DFT results

We ran r2SCAN+rVV10 on a Nb5B6(010)/Li2ZrF6(10-11) stack (remark: this method failed a lab check: work of separation) and found that its interfacial work of separation is 1.17 J/m^2.
When Pt(100) on top of SrZnF4(001) is calculated with r2SCAN+rVV10 with HSE06 band edges (remark: this method failed a lab check: a barrier's change between two metals on one substrate), the electron Schottky barrier is 2.66 eV and the hole Schottky barrier is 5.00 eV.
When a Gd3NbO7(010)/polar orthorhombic ZrO2(100) stack is calculated with r2SCAN+rVV10, the interfacial work of separation is 1.92 J/m^2, the shortest interatomic distance across the interface is 2.09 angstrom and the interfacial dipole energy is 0.09 eV.
We ran r2SCAN+rVV10 on a rhombohedral InSe(0001)/Nd2O2Se(0001) stack and found that its interfacial work of separation is 0.44 J/m^2, its shortest interatomic distance across the interface is 3.35 angstrom and its interfacial dipole energy is -0.23 eV.